Calculated properties

formula, space group, functional, result
C11H24BrNO2, P-1, r2SCAN+rVV10, average Bader volume of C 8.2 Å³; average Bader volume of H 6.2 Å³; average Bader volume of O 18.0 Å³; average Bader volume of N 7.3 Å³; average Bader volume of Br 41.4 Å³
hexagonal tungsten carbide, "P-6m2, No. 187", r2SCAN, average Bader volume of W 11.4 Å³; average Bader volume of C 9.4 Å³
Hf4Rh3Cu, "I4/mmm, No. 139", r2SCAN, average Bader volume of Hf 13.7 Å³; average Bader volume of Rh 22.0 Å³; average Bader volume of Cu 16.2 Å³
HfW2Fe9, R-3m, r2SCAN, average Bader volume of Hf 13.8 Å³; average Bader volume of W 17.0 Å³; average Bader volume of Fe 12.2 Å³